{"compound": "TlRuBrCl₆", "space_group": "P1", "method": "r²SCAN+rVV10", "Vzz(Br) [×10²¹ V/m²]": 117, "EFG asymmetry (Br)": 0.10, "Br quadrupolar coupling magnitude [MHz]": 870, "highest Br NQR frequency [MHz]": 436}
{"compound": "BaPd₂GeSe₄", "space_group": "I-42m", "method": "r²SCAN+rVV10", "Vzz(Ba) [×10²¹ V/m²]": -3.05, "EFG asymmetry (Ba)": 0.00, "Ba quadrupolar coupling magnitude [MHz]": 17.4, "highest Ba NQR frequency [MHz]": 8.69, "Vzz(Ge) [×10²¹ V/m²]": 0.07, "EFG asymmetry (Ge)": 0.00}
{"compound": "Hf₄CuC₃", "space_group": "P6₃/mmc", "method": "DFT-r2SCAN", "Vzz(Cu) [×10²¹ V/m²]": -4.44, "EFG asymmetry (Cu)": 0.00, "Cu quadrupolar coupling magnitude [MHz]": 23.6, "highest Cu NQR frequency [MHz]": 11.8}
{"compound": "CsH₂F", "space_group": "Pmmn", "method": "r²SCAN+rVV10", "Vzz(Cs) [×10²¹ V/m²]": 9.47, "EFG asymmetry (Cs)": 0.41, "Cs quadrupolar coupling magnitude [MHz]": 0.786, "highest Cs NQR frequency [MHz]": 0.165, "Vzz(H) [×10²¹ V/m²]": 3.21, "EFG asymmetry (H)": 0.01}
{"compound": "Pr₂CuO₄", "space_group": "Cmce", "method": "r²SCAN+U", "Vzz(Cu) [×10²¹ V/m²]": -12.8, "EFG asymmetry (Cu)": 0.12, "Cu quadrupolar coupling magnitude [MHz]": 68.2, "highest Cu NQR frequency [MHz]": 34.2}
{"compound": "Tl6CoCl8", "space_group": "R-3m", "method": "r²SCAN+U+rVV10", "Vzz(Co) [×10²¹ V/m²]": 7.50, "EFG asymmetry (Co)": 0.00, "Co quadrupolar coupling magnitude [MHz]": 76.2, "highest Co NQR frequency [MHz]": 16.3}
{"compound": "CsAgCu₂I₄", "space_group": "I222", "method": "r²SCAN+rVV10", "Vzz(Cu) [×10²¹ V/m²]": -6.89, "EFG asymmetry (Cu)": 0.05, "Cu quadrupolar coupling magnitude [MHz]": 36.7, "highest Cu NQR frequency [MHz]": 18.3, "Vzz(I) [×10²¹ V/m²]": -23.5, "EFG asymmetry (I)": 0.95}
{"compound": "B19 MoIr", "space_group": "Pmma", "method": "DFT-r2SCAN", "Vzz(Mo) [×10²¹ V/m²]": -5.30, "EFG asymmetry (Mo)": 0.27, "Mo quadrupolar coupling magnitude [MHz]": 2.82, "highest Mo NQR frequency [MHz]": 0.833}
{"compound": "Tl₂PdI₂Cl₄", "space_group": "C2/m", "method": "r²SCAN+rVV10", "Vzz(Tl) [×10²¹ V/m²]": -3.87, "EFG asymmetry (Tl)": 0.47, "Vzz(I) [×10²¹ V/m²]": 117, "EFG asymmetry (I)": 0.07, "I quadrupolar coupling magnitude [MHz]": 1949, "highest I NQR frequency [MHz]": 584}
{"compound": "PrZnSbO", "space_group": "P4/nmm", "method": "DFT-r2SCAN", "Vzz(Zn) [×10²¹ V/m²]": -1.08, "EFG asymmetry (Zn)": 0.00, "Zn quadrupolar coupling magnitude [MHz]": 3.18, "highest Zn NQR frequency [MHz]": 0.954, "Vzz(Sb) [×10²¹ V/m²]": 3.23, "EFG asymmetry (Sb)": 0.00}
{"compound": "Tb₃Au₃Sb₄", "space_group": "I-43d", "method": "DFT-r2SCAN", "Vzz(Sb) [×10²¹ V/m²]": -23.4, "EFG asymmetry (Sb)": 0.00, "Sb quadrupolar coupling magnitude [MHz]": 307, "highest Sb NQR frequency [MHz]": 92.0}
{"compound": "LiAgTeCl₆", "space_group": "P-31c", "method": "r²SCAN+rVV10", "Vzz(Li) [×10²¹ V/m²]": -0.009, "EFG asymmetry (Li)": 0.00, "Li quadrupolar coupling magnitude [MHz]": 0.0088, "highest Li NQR frequency [MHz]": 0.0044, "Vzz(Ag) [×10²¹ V/m²]": -0.99, "EFG asymmetry (Ag)": 0.00}
{"compound": "Cs₂CoVSe₄", "space_group": "Fddd", "method": "r²SCAN+rVV10", "Vzz(Se) [×10²¹ V/m²]": 4.25, "EFG asymmetry (Se)": 0.26}
{"compound": "ScRhGaAl4", "space_group": "P4/mmm", "method": "DFT-r2SCAN", "Vzz(Ga) [×10²¹ V/m²]": 3.03, "EFG asymmetry (Ga)": 0.00, "Ga quadrupolar coupling magnitude [MHz]": 12.5, "highest Ga NQR frequency [MHz]": 6.27, "Vzz(Al) [×10²¹ V/m²]": 4.10, "EFG asymmetry (Al)": 0.72}
{"compound": "La3GeTe2", "space_group": "C2/c", "method": "r²SCAN+rVV10", "Vzz(Ge) [×10²¹ V/m²]": -2.02, "EFG asymmetry (Ge)": 0.00, "Ge quadrupolar coupling magnitude [MHz]": 9.56, "highest Ge NQR frequency [MHz]": 1.59}
{"compound": "CsLi2Cl2F", "space_group": "Cmcm", "method": "r²SCAN+rVV10", "Vzz(F) [×10²¹ V/m²]": -2.15, "EFG asymmetry (F)": 0.30}